- amorphous InGaZnO4 of low density (5.24 g/cm³), O atom (bonded to 1 In, 1 Ga and 1 Zn; 3.18 Å from the defect) at interstitial H (charge -1; as a hydroxyl; nearest metals Zn at 2.4 Å, In at 2.6 Å, In at 3.0 Å, Ga at 3.2 Å and Ga at 3.2 Å): LAK on r2SCAN geometries (remark: such values missed their lab check; a learned potential made the glass; metals trap two of the electrons, and in HSE06 such forms are almost never as stable as charge +1; includes a lasting rearrangement of the glass) ¹⁷O quadrupole coupling constant (C_Q) 4.83 MHz
- non-crystalline In–Ga–Zn oxide with [In]:[Ga]:[Zn] = 2:1:2, O atom (bonded to 2 In and 2 Zn; 3.44 Å from the defect) at interstitial H (charge +1; as a hydroxyl; nearest metals Ga at 2.3 Å, Zn at 2.5 Å, In at 2.5 Å, Ga at 2.6 Å and Zn at 2.9 Å): LAK on r2SCAN geometries (remark: such values missed their lab check; a learned potential made the glass) ¹⁷O quadrupole coupling constant (C_Q) 2.31 MHz